Computed values

1. Hg2NbF6 (P-31m), (10-10)-oriented surface, 8.7 Å thick film: r2SCAN mean nearest-neighbour distance 2.098 Å, slab thickness between the outermost nuclei 7.189 Å, separation of the closest pair of atoms 1.900 Å
2. Rh3Ga (Pmmn), (100)-oriented surface, 4.4 Å thick film: r2SCAN mean nearest-neighbour distance 2.605 Å, slab thickness between the outermost nuclei 2.371 Å, separation of the closest pair of atoms 2.582 Å